DFT results

When Mo(OH)Cl4 adsorbed on Mo/Si-terminated tetragonal MoSi2(110) is calculated with rev-vdW-DF2, the shortest Mo-Si distance (adsorbate Mo, surface Si) is 2.52 Å, the shortest Mo(adsorbate)–Mo(surface) bond length is 3.00 Å, the shortest Cl-Si distance (adsorbate Cl, surface Si) is 2.69 Å, the shortest Cl-Mo distance (adsorbate Cl, surface Mo) is 2.47 Å, the shortest O-Mo distance (adsorbate O, surface Mo) is 2.09 Å and the longest Mo–Cl bond in the adsorbed species is 2.55 Å.